{"formula": "gamma-CuTi-type TiAg", "case": "uniaxial strain ε = +1.6% along [110]", "xc": "r²SCAN", "density of states within about 0.2 eV of the Fermi energy [states/eV per atom]": 0.392, "energy relative to the unstrained structure [meV atom⁻¹]": 1.007, "uniaxial tensile stress (negative in compression) [GPa]": 1.149}
{"formula": "hexagonal GdPdAl", "xc": "HISS", "net magnetization [μB per atom]": 2.47}
{"formula": "TiWNi2Si2", "sg": "P21/m", "xc": "vdW-DF3-opt2", "theoretical band-gap energy [eV]": 0.00}
{"formula": "VPt2Al4", "sg": "R-3m, rhombohedral", "case": "uniaxial strain ε = +1% along [1-100]", "xc": "r²SCAN", "remark": "not the ground state", "net magnetization [μB per atom]": 0.00}
{"formula": "CuCdAlS3", "sg": "Cm, monoclinic", "xc": "r²SCAN", "a-axis lattice constant [angstrom]": 12.82, "unit-cell parameter b [angstrom]": 3.835, "unit cell dimension c [angstrom]": 5.531, "mass per unit volume [g/cm³]": 4.044, "average nearest-neighbor distance [angstrom]": 2.300, "lattice angle β of the conventional cell [deg]": 115.4}
{"formula": "IrNi7", "sg": "Fm-3m, cubic", "case": "uniaxial strain ε = -1.5% along [001]", "xc": "GGA-PBEsol", "density of states within about 0.2 eV of the Fermi energy [states/eV per atom]": 1.797, "spin polarization near the Fermi level [%]": -47.37, "largest on-site spin moment [μ_B]": 0.775, "energy relative to the unstrained structure [meV atom⁻¹]": 1.396, "uniaxial tensile stress (negative in compression) [GPa]": -2.615}
{"formula": "CoNiAgSb4", "sg": "C2/m, monoclinic", "xc": "GGA-PBEsol", "density of states within about 0.4 eV of the Fermi energy [states/eV per atom]": 0.536}
{"formula": "Sc3CoAg2", "sg": "Cmmm, orthorhombic", "xc": "PET-OMat-S (machine-learned potential)", "average volume per atom [Å³ per atom]": 18.6}
{"formula": "MgLi2TiS4", "sg": "I-42m, tetragonal", "xc": "r²SCAN-L", "harmonic average of the effective mass of holes over crystal directions [m₀]": 1.710}
{"formula": "Sr2MgSe3", "sg": "Immm, orthorhombic", "xc": "WC", "harmonic average of the effective mass of holes over crystal directions [m₀]": 0.390}
{"formula": "α-perfluoromethane", "sg": "C2/c, monoclinic", "case": "P = 8 GPa", "xc": "r²SCAN0", "theoretical band-gap energy [eV]": 14.35}
{"formula": "Ac2HfN2Se2", "sg": "I4/mmm, tetragonal", "xc": "SevenNet-0 (machine-learned potential)", "Hill-averaged shear modulus GH [GPa]": 47.60, "VRH-averaged elastic modulus E [GPa]": 123.7, "elastic stiffness c11 [GPa]": 197.0, "elastic stiffness c12 [GPa]": 97.96, "elastic stiffness c13 [GPa]": 49.95, "elastic stiffness c33 [GPa]": 153.1}
{"formula": "AuAgC4N4", "sg": "P2/c, monoclinic", "xc": "GGA-PBEsol", "a-axis lattice constant [angstrom]": 5.854, "unit-cell parameter b [angstrom]": 5.453, "unit cell dimension c [angstrom]": 12.97, "mass per unit volume [g/cm³]": 3.467, "average nearest-neighbor distance [angstrom]": 1.345, "lattice angle β of the conventional cell [deg]": 108.9}
{"formula": "BaCeFe2O6", "sg": "P4/mmm, tetragonal", "xc": "GGA-PBEsol", "remark": "doubtful", "ΔEf [eV/atom]": -2.28}
{"formula": "Ga2Al4P3Sb3", "sg": "P-4m2, tetragonal", "case": "P-4m2 atomic arrangement with 44% mixed pairs", "xc": "HSE", "ΔEf [eV/atom]": -0.38}
{"formula": "Au5In2Sn2", "sg": "P-3m1, trigonal", "case": "P = 2 GPa", "xc": "DFT-LDA", "remark": "doubtful: it relaxed to a cell whose proportions differ from the given one's by over 8%", "density of states within about 0.2 eV of the Fermi energy [states/eV per atom]": 0.308}